Calculated properties

formula  case  theory  remark  result
an adatom of H on free-standing monolayer 1T-SnSe2  -  HSE06  a carrier spreads over the cell; such sites, shapes and spins missed their lab check  overall spin moment when the charge is 0 1 μB; shortest H–Se bond length, charge state 0 1.47 Å; H height above the top atomic layer in charge state 0 0.98 Å; Bader charge on H (q = 0) -0.03 e
near-interfacial (V_O + N) defect in the a-Al2O3/bixbyite In2O3(001) heterostructure  7.3 Å into the bixbyite In2O3 from interface 1  HSE06  one site in one model  total spin magnetic moment (q = +2) 1 μB; N–O bond length, the shortest bond of the N atom, in charge state +2 1.377 Å; intrinsic atomic orbital charge, N atom, q = +2 -0.36 e; largest local magnetic moment by Hirshfeld analysis, on N, charge state +2 0.55 μB